- α-WB (I41/amd): PBEsol (remark: not checked against measurements) squared Drude plasma energy (along a) 38.3 eV², squared Drude plasma energy (along c) 23.8 eV²
- Lu2Ni2In (Cmmm), with the a axis shorter than b: r2SCAN (remark: not checked against measurements) squared Drude plasma energy (along a) 30.7 eV², squared Drude plasma energy (along b) 8.66 eV², squared Drude plasma energy (along c) 28.7 eV²
- Al1 Lu1 Si1 (Cmcm): PBEsol (remark: not checked against measurements) squared Drude plasma energy (along a) 27.3 eV², squared Drude plasma energy (along b) 11.4 eV², squared Drude plasma energy (along c) 19.3 eV²
- Ca1 In4 Ni1 (Cmcm): RPBE (remark: not checked against measurements) squared Drude plasma energy (along a) 30.0 eV², squared Drude plasma energy (along b) 17.8 eV², squared Drude plasma energy (along c) 21.8 eV²